First-principles data

| compound | space group | case | theory | remark | result |
|---|---|---|---|---|---|
| Mn2CrGeN | I4/mcm | (100) surface, 10.3 Å film | HSE06 | - | average DOS within approximately ±0.2 eV of the Fermi level 0.258 states/eV per atom; spin polarization near the Fermi level -14.72 %; maximum site-projected spin moment 3.363 μB |
| O8 P2 Ru1 Sr1 | C2/m | - | MACE-MPA-0 (machine-learned potential) | - | Hill shear modulus 37.84 GPa; Young's modulus (Voigt–Reuss–Hill average) 95.41 GPa; Hill-averaged Poisson ratio 0.261 |
| monoclinic AlNbO4 | C2/m | Sn substituting for Nb, 16.7% Sn | r2SCAN | - | total magnetic moment per cell 1 μB; maximum site-projected spin moment 0.685 μB |
| ordered Zr$_{0.5}$Ti$_{0.5}$Si$_{2}$(010) surface | P-1 | 5.0 Å thick film | PBEsol | - | work function 4.22 eV |
| Mo2GaC MAX phase | P63/mmc | - | vdW-DF3-opt2 | - | average DOS within approximately ±0.4 eV of the Fermi level 0.591 states/eV per atom |
| Al1 B1 In2 Sb4 | Pmm2 | $\mathrm{Ga_{In}}$, substitution level 1/8 | rev-vdW-DF2 | - | theoretical ε(lowest unoccupied) − ε(highest occupied) 0.068 eV |
| Cu2 Ga1 Pd1 Sc4 | R-3m | - | vdW-DF3-opt2 | - | average DOS within approximately ±0.4 eV of the Fermi level 0.754 states/eV per atom |
| ordered Hf$_{0.5}$Zr$_{0.5}$ | P-6m2 | neutral $\mathrm{Vac_{Hf}}$, biaxially strained by +3% in the (0001) plane, supercell of 36 atoms, hafnium-rich | PET-OMAD-S (machine-learned potential) | - | E$_{f}$ 2.29 eV |
| B4 Co3 Fe5 | Cm | neutral $\mathrm{Vac_{Co}}$ (next to 4 B, 4 Co and 7 Fe), 36-atom simulation cell, with respect to the elemental phases | PBEsol | - | E$_{f}$ 1.99 eV |
| N1 Ti1 Zr1(100) surface | Pmn2$_{1}$ | 7.9 Å thick film | PBEsol | - | theoretical bandgap 0.00 eV |
| wolframite-type ScNbO$_{4}$ | - | $\mathrm{Y_{Sc}}$, substitution level 1/4 | PBEsol | - | substitutional energy -0.16 eV |
| Fe1 Ni1(100) surface | P4/nmm | 4.9 Å thick film | PBEsol | - | average DOS within approximately ±0.2 eV of the Fermi level 1.389 states/eV per atom; maximum site-projected spin moment 2.763 μB |
| Al1 Cu2 Ti1 | Fm-3m | - | WC | - | reflectivity at 589 nm 40.01 %; n at 589 nm 2.900; extinction coefficient at 589 nm 2.031; n at 193 nm 1.291; extinction coefficient at 193 nm 2.373 |
| Hf2 O8 Ti1 W1(100) surface | Imm2 | 10.0 Å thick film | MS1 | - | average DOS within approximately ±0.2 eV of the Fermi level 0.226 states/eV per atom; spin polarization near the Fermi level 99.76 %; maximum site-projected spin moment 1.401 μB |
| Ca2 Mg1 S3(100) surface | Immm | 11.6 Å thick film | HSE06 | - | CBM depth below vacuum 2.44 eV |
| As1 Pd1 Ru1(110) surface | F-43m | 6.1 Å thick film | GAM | - | average DOS within approximately ±0.2 eV of the Fermi level 0.984 states/eV per atom |
| perovskite CaPbO$_{3}$(001) surface | - | 11.3 Å thick film | HSE06 | - | CBM depth below vacuum 5.14 eV |
| In2TeS | Pmn21 | (110) surface, 6.3 Å film | PBEsol | - | E$_{vac}$ − E$_{VBM}$ 5.17 eV |
| Lu2 O5 Zr1(001) surface | Cmcm | 10.7 Å thick film | r²SCAN+D3(BJ) | - | surface formation energy 1.67 J m⁻² |
| Al1 Rh1 Ru1 Ti1 | F-43m | - | r2SCAN | - | average volume per atom 13.8 Å³/atom |
| Y3PdAl5 | P-62m | (10-10) surface, 18.1 Å film | SOGGA | - | average DOS within approximately ±0.2 eV of the Fermi level 0.578 states/eV per atom |
| Ir2 Ni3 | R-3m | - | PBEsol | - | polycrystalline shear wave velocity 3.016 km/s; elastic Debye temperature θ$_{D}$ 436.0 K |
| Nb1 V5 W4(101) surface | P4/mmm | 12.0 Å thick film | r²SCAN+SOC | doubtful: it includes the strain energy of another functional's geometry | surface formation energy 3.30 J m⁻² |
| TaFe | Pm-3m | V substituting for Ta, 1 in 16 | TM | doubtful: it includes the strain energy of another functional's geometry | substitutional energy 0.36 eV |
| Ba1 K2 Mg1 O8 P2 | P-3m1 | $\mathrm{Sn_{P}}$, substitution level 1/6 | r2SCAN | - | cell parameter a 5.529 Å; unit cell dimension c 7.267 Å; mean dopant–neighbour distance over the 4 closest atoms 1.937 Å; change in cell volume per atom 4.506 % |
| Pt2CuS4 | P-1 | I substituting for S (next to 2 Cu and 2 Pt), 1 in 24 | mBEEF | doubtful: it includes the strain energy of another functional's geometry | substitutional energy 1.17 eV |
| Ir5 V4 W1 | P4/mmm | - | HSE06 | - | theoretical bandgap 0.00 eV |
| Ag1 F4 Pd1(001) surface | P2$_{1}$/c | 5.6 Å thick film | HISS+SOC | doubtful: it includes the strain energy of another functional's geometry | surface formation energy 0.40 J m⁻² |
| TaW2MoP4 | P-6m2 | (11-20) surface, 8.1 Å film | r2SCAN | - | work function 4.54 eV |
| Al2 Bi1 Sb1(110) surface | I-42d | 13.3 Å thick film | r2SCAN | - | E$_{vac}$ − E$_{VBM}$ 4.77 eV |
| I1 N1 Th1 | - | $\mathrm{Br_{I}}$ in a sheet, 25% Br doping | HSE06 | - | theoretical widest DOS gap near the Fermi level E$_{F}$ 3.948 eV; theoretical ε(lowest unoccupied) − ε(highest occupied) 3.948 eV |
| As1 Nd1 O4 | I4$_{1}$/a | - | PET-OMat-S (machine-learned potential) | - | average volume per atom 13.1 Å³/atom |